Computed values

1. Cu3NiTe3Se (R3m, No. 160): DFT (PBEsol) isotropic aggregate VP 2.605 km s⁻¹, transverse sound velocity vt of the polycrystalline aggregate 1.308 km s⁻¹, Debye temperature ΘD from the average sound velocity 157.1 K
2. Sc2RhZn (Fm-3m): PET-MAD-S 1.6 (machine-learned potential) isotropic aggregate VP 5.123 km s⁻¹, transverse sound velocity vt of the polycrystalline aggregate 2.582 km s⁻¹, Debye temperature ΘD from the average sound velocity 332.5 K
3. Mn2NbGe (Ama2): DFT (PBEsol) isotropic aggregate VP 6.376 km s⁻¹, transverse sound velocity vt of the polycrystalline aggregate 3.308 km s⁻¹, Debye temperature ΘD from the average sound velocity 470.1 K
4. LiMgAs (F-43m): r2SCAN meta-GGA isotropic aggregate VP 5.909 km s⁻¹, transverse sound velocity vt of the polycrystalline aggregate 3.682 km s⁻¹, Debye temperature ΘD from the average sound velocity 447.8 K
5. Hf5ZrS3 (R3, No. 146): DFT (PBEsol) isotropic aggregate VP 4.587 km s⁻¹, transverse sound velocity vt of the polycrystalline aggregate 2.373 km s⁻¹, Debye temperature ΘD from the average sound velocity 296.7 K
6. InGa4P4As (Cm, No. 8): DFT (PBEsol) isotropic aggregate VP 5.504 km s⁻¹, transverse sound velocity vt of the polycrystalline aggregate 3.163 km s⁻¹, Debye temperature ΘD from the average sound velocity 375.8 K
7. BaPbSrCaTe4 (P2/m, No. 10): DFT (PBEsol) isotropic aggregate VP 3.373 km s⁻¹, transverse sound velocity vt of the polycrystalline aggregate 1.892 km s⁻¹, Debye temperature ΘD from the average sound velocity 189.9 K
8. V3CrMoAl (I4/mmm, No. 139): DFT (PBEsol) isotropic aggregate VP 6.633 km s⁻¹, transverse sound velocity vt of the polycrystalline aggregate 3.345 km s⁻¹, Debye temperature ΘD from the average sound velocity 470.4 K
9. InGa3AsPSb2 (I212121): PET-OMat-S (machine-learned potential) isotropic aggregate VP 4.210 km s⁻¹, transverse sound velocity vt of the polycrystalline aggregate 2.428 km s⁻¹, Debye temperature ΘD from the average sound velocity 265.9 K
10. In6As5P (P31m, No. 157): PET-OMat-S+D3(BJ) (machine-learned potential) isotropic aggregate VP 4.050 km s⁻¹, transverse sound velocity vt of the polycrystalline aggregate 2.183 km s⁻¹, Debye temperature ΘD from the average sound velocity 238.7 K
11. RhPtGe (F-43m, No. 216): PET-OMat-S (machine-learned potential) isotropic aggregate VP 4.577 km s⁻¹, transverse sound velocity vt of the polycrystalline aggregate 2.286 km s⁻¹, Debye temperature ΘD from the average sound velocity 301.1 K
12. MgHgZn2Se3S (Cm, No. 8): DFT (PBEsol) isotropic aggregate VP 3.947 km s⁻¹, transverse sound velocity vt of the polycrystalline aggregate 1.923 km s⁻¹, Debye temperature ΘD from the average sound velocity 223.1 K
13. half-Heusler HfRhAs: PET-MAD-S 1.6 (machine-learned potential) isotropic aggregate VP 4.569 km s⁻¹, transverse sound velocity vt of the polycrystalline aggregate 2.274 km s⁻¹, Debye temperature ΘD from the average sound velocity 287.3 K
14. Y2Sc2GeBiTe2 (P2/m, No. 10): DFT (PBEsol) isotropic aggregate VP 4.285 km s⁻¹, transverse sound velocity vt of the polycrystalline aggregate 2.460 km s⁻¹, Debye temperature ΘD from the average sound velocity 273.9 K
15. Y9Al3SO2 (P-3m1): DFT (PBEsol) isotropic aggregate VP 5.577 km s⁻¹, transverse sound velocity vt of the polycrystalline aggregate 3.160 km s⁻¹, Debye temperature ΘD from the average sound velocity 372.4 K
16. SmRh (Pm-3m, No. 221): PET-OMat-S (machine-learned potential) isotropic aggregate VP 3.749 km s⁻¹, transverse sound velocity vt of the polycrystalline aggregate 1.748 km s⁻¹, Debye temperature ΘD from the average sound velocity 210.9 K
17. Sc2ZrTaNi8Ga4 (Imm2, No. 44): DFT (PBEsol) isotropic aggregate VP 5.410 km s⁻¹, transverse sound velocity vt of the polycrystalline aggregate 2.777 km s⁻¹, Debye temperature ΘD from the average sound velocity 385.9 K
18. SnSi2Ge6C (Cm, No. 8): MACE-MPA-0 (machine-learned potential) isotropic aggregate VP 4.654 km s⁻¹, transverse sound velocity vt of the polycrystalline aggregate 2.481 km s⁻¹, Debye temperature ΘD from the average sound velocity 298.7 K
19. Fr3Y2LuS6 (C2/m, No. 12): HISS isotropic aggregate VP 3.854 km s⁻¹, transverse sound velocity vt of the polycrystalline aggregate 2.233 km s⁻¹, Debye temperature ΘD from the average sound velocity 239.6 K
20. Mg4Cd2Y3Ag3 (Imm2, No. 44): DFT (PBEsol) isotropic aggregate VP 4.088 km s⁻¹, transverse sound velocity vt of the polycrystalline aggregate 2.156 km s⁻¹, Debye temperature ΘD from the average sound velocity 260.1 K
21. Nb: PET-OMAD-S (machine-learned potential) isotropic aggregate VP 4.486 km s⁻¹, transverse sound velocity vt of the polycrystalline aggregate 1.589 km s⁻¹, Debye temperature ΘD from the average sound velocity 206.8 K; vs lab value: longitudinal speed of sound 5068 m/s (293 K), transverse speed of sound 2100 m/s (bcc), Debye temperature 275 K (bcc, 298 K)
22. La2Y2BiSb (Imma, No. 74): DFT (PBEsol) isotropic aggregate VP 3.754 km s⁻¹, transverse sound velocity vt of the polycrystalline aggregate 2.086 km s⁻¹, Debye temperature ΘD from the average sound velocity 220.8 K
23. Ba6ZnHg2In3 (Immm): DFT (PBEsol) isotropic aggregate VP 2.735 km s⁻¹, transverse sound velocity vt of the polycrystalline aggregate 1.584 km s⁻¹, Debye temperature ΘD from the average sound velocity 159.9 K
24. ZrTiB (Cm, No. 8): DFT (PBEsol) isotropic aggregate VP 6.526 km s⁻¹, transverse sound velocity vt of the polycrystalline aggregate 3.682 km s⁻¹, Debye temperature ΘD from the average sound velocity 498.7 K